Computed values

the oxidation by the HO2⁻ anion in water of the Ge-Si bond in a Ge(OSiH3)(SiH3)2-SiH3 cluster representing SiGe with a native oxide layer (3 extra explicit H2O, [etchant] = 1 M, multistep oxidation pathway) was studied in ωB97M-V/SMD//B3LYP-D4 (remark: this method missed its lab check; no saddle was found, so a constrained structure stands in for it), where its ΔE_elec of TS1 (Ge-O formation) vs. separated reactants equals -32.2 kJ mol⁻¹. a shorted capacitor of wurtzite Ga0.67Sc0.33N (0001) between Ti(0001) electrodes (8 cation planes thick, ordered alloy with zigzag chains of the rarer cation, hcp Ti strained to fit the film, single domain, at the interface that the polarization points away from) was studied in r2SCAN+rVV10 (remark: not checked against measurements; an electrode reconstructed; an interface reacted), where its 2D density of Sc(film)···Ti(electrode) close contacts equals 21.1 per nm², its d_min(Sc_film–Ti_electrode) equals 2.94 Å and its mean separation of film Sc and electrode Ti atoms in contact across the interface equals 3.37 Å.